Computed values

According to DFT (r2SCAN), Ag₂InGaO₄ [P-6m2] (remark: without LO-TO splitting) has a highest-frequency Γ mode without LO–TO splitting of 670 cm⁻¹.